formula	space group	theory	remark	result	measured
BaSrFe4O8	P-31m	PBEsol+DMFT at 600 K with no U on the anions	-	photon energy at α = 5 × 10⁴ cm⁻¹ for an insulator in DMFT 3.1 eV; DMFT-calculated linear absorption coefficient for 633 nm light 0.0 per μm; DMFT reflectance at 633 nm 11 %; energy gap of the paramagnetic state in the DFT+DMFT calculation of optical properties 2.4 eV; solar-weighted absorptance of a 200 nm layer from dynamical mean-field theory 8.8 %	-
BaCo(PO$_{4}$)F	P2$_{1}$2$_{1}$2$_{1}$	PBEsol+DMFT at 600 K with no U on the anions	-	photon energy at α = 5 × 10⁴ cm⁻¹ for an insulator in DMFT 5.8 eV; DMFT-calculated linear absorption coefficient for 633 nm light 0.0 per μm; DMFT reflectance at 633 nm 8 %; energy gap of the paramagnetic state in the DFT+DMFT calculation of optical properties 3.8 eV; solar-weighted absorptance of a 200 nm layer from dynamical mean-field theory 0.0 %	-
Fe$_{9}$O$_{10}$	P$\bar{1}$	PBEsol+DMFT at 600 K with no U on the anions	with a gap that is probably too wide	photon energy at α = 5 × 10⁴ cm⁻¹ for an insulator in DMFT 3.5 eV; DMFT-calculated linear absorption coefficient for 633 nm light 0.0 per μm; DMFT reflectance at 633 nm 12 %; DMFT-calculated solar absorptivity of the insulator at a film thickness of 200 nm 5 %	-
Ba$_{3}$Mn$_{2}$O$_{8}$	R$\bar{3}$m	PBEsol+DMFT at 600 K with no U on the anions	-	photon energy at α = 5 × 10⁴ cm⁻¹ for an insulator in DMFT 1.3 eV; DMFT-calculated linear absorption coefficient for 633 nm light 2.1 per μm; DMFT reflectance at 633 nm 14 %; energy gap of the paramagnetic state in the DFT+DMFT calculation of optical properties 0.7 eV; solar-weighted absorptance of a 200 nm layer from dynamical mean-field theory 39 %	-
MgNi$_{4}$O$_{8}$	R$\bar{3}$m	r2SCAN+DMFT at 600 K with no U on the anions	-	photon energy at α = 5 × 10⁴ cm⁻¹ for an insulator in DMFT 1.7 eV; solar-weighted absorptance of a 200 nm layer from dynamical mean-field theory 64.2 %; DMFT-calculated linear absorption coefficient for 633 nm light 13.8 per μm; DMFT reflectance at 633 nm 36 %	-
Mg$_{2}$CoNb$_{2}$O$_{8}$	C2/c	PBEsol+DMFT at 600 K with no U on the anions	-	photon energy at α = 5 × 10⁴ cm⁻¹ for an insulator in DMFT 3.2 eV; DMFT-calculated linear absorption coefficient for 633 nm light 0.0 per μm; DMFT reflectance at 633 nm 16 %; energy gap of the paramagnetic state in the DFT+DMFT calculation of optical properties 2.5 eV; DMFT-calculated solar absorptivity of the insulator at a film thickness of 200 nm 7 %	-
Bi$_{2}$Fe$_{4}$O$_{9}$	Pbam	PBEsol+DMFT at 600 K with no U on the anions	-	photon energy at α = 5 × 10⁴ cm⁻¹ for an insulator in DMFT 2.6 eV; DMFT-calculated linear absorption coefficient for 633 nm light 1.3 per μm; DMFT reflectance at 633 nm 16 %; energy gap of the paramagnetic state in the DFT+DMFT calculation of optical properties 1.6 eV; solar-weighted absorptance of a 200 nm layer from dynamical mean-field theory 24 %	optical gap = 2.13 eV (mullite-type, powder, direct transition, calcined above 873 K, diffuse reflectance)
NiTeO$_{3}$	Pnma	r2SCAN+DMFT at 600 K with no U on the anions	-	photon energy at α = 5 × 10⁴ cm⁻¹ for an insulator in DMFT 3.7 eV; DMFT-calculated solar absorptivity of the insulator at a film thickness of 200 nm 1 %; DMFT-calculated linear absorption coefficient for 633 nm light 0.0 per μm; DMFT reflectance at 633 nm 17 %; energy gap of the paramagnetic state in the DFT+DMFT calculation of optical properties 3.4 eV	-